formula & symmetry & case & functional & density of states within about 0.4 eV of the Fermi level [states/eV per atom] \\
\hline
tetragonal MgRh$_2$Si (magnesium rhodium silicide) & P4/mmm & indium incorporated on the magnesium sublattice, 1 out of 8 & r2SCAN & 0.292 \\